cubic Al2CuRh [Fm-3m, #225]
functional: PET-OMat-S (machine-learned potential)
bulk modulus: 152 GPa

trigonal AsGaIn2N2 [P3m1, #156], same cell size and shape as In2AlN2As
functional: PBEsol
remark: without LO-TO splitting
highest optical phonon frequency at Γ: 605 cm-1

tetragonal LiO4PZn [I-4, #82]
functional: PBEsol+U
remark: without LO-TO splitting
highest optical phonon frequency at Γ: 1000 cm-1

tetragonal Pd2V3 [I4/mmm, #139]
functional: LDA
mean atomic volume: 13.3 Å³/atom

orthorhombic AuMoPtTa [Pmmm, #47]
functional: PBEsol
speed of sound (shear waves, polycrystal): 2.481 km s⁻¹
Debye temperature from elastic constants: 329.2 K

CuCdScS3 [Cm]
functional: PBEsol
remark: doubtful
directionally averaged hole effective mass (harmonic mean): 1.133 m0

wurtzite CdSe [P6_3mc, #186], (0001) plane strained biaxially by -1.5%, remaining dimensions unchanged
functional: r2SCAN0
calculated band gap E_g: 2.67 eV
measured: unstrained CdSe (P63mc): band gap 1.8 eV (0 K)

TiNiCuAl [F-43m]
functional: r2SCAN
C44: 109.8 GPa
isotropic Poisson ratio (VRH): 0.310
aggregate compressional wave velocity V_P: 6.408 km s⁻¹
speed of sound (shear waves, polycrystal): 3.362 km s⁻¹
Debye temperature from elastic constants: 477.2 K

SbS2 [C2/m], -0.5% biaxial strain in the (001) plane
functional: rVV10
calculated min. direct gap: 0.720 eV

Be2RuH6 [Fm-3m]
functional: HSE06
calculated band gap E_g: 3.32 eV

monoclinic Nb3TaV [Cm, #8]
functional: PBEsol
aggregate compressional wave velocity V_P: 4.808 km s⁻¹
speed of sound (shear waves, polycrystal): 1.872 km s⁻¹
Debye temperature from elastic constants: 247.3 K

trigonal AlGa2Sb3 [P3m1, #156]
functional: PBEsol
mean atomic volume: 28.7 Å³/atom